## elementary step SiCl2OCH3* → SiClOCH3* + Cl* on the Si-terminated ZrSi2(021) surface, axes c < a < b
rev-vdW-DF2 results
Si-Cl distance in the transition state (breaking bond): 2.50 Å
magnitude of the transition state's imaginary frequency (rigid slab): 82 cm-1
net Bader charge on the adsorbate in the transition state: -0.86 e
zero-point correction to the forward barrier: -0.04 eV

## Si₂Cl₆* → SiCl₂SiCl₃* + Cl* on F-precovered, Si-terminated NbSi₂(101̄2) (13.7 F/nm²), surface cell area 1.53 nm²
rev-vdW-DF2 results
remark: the surface itself rearranges; may include a further rebuilding of the surface
Si-Cl distance in the transition state (breaking bond): 2.28 Å
magnitude of the transition state's imaginary frequency (rigid slab): 31 cm-1
net Bader charge on the adsorbate in the transition state: -0.08 e
zero-point correction to the forward barrier: -0.02 eV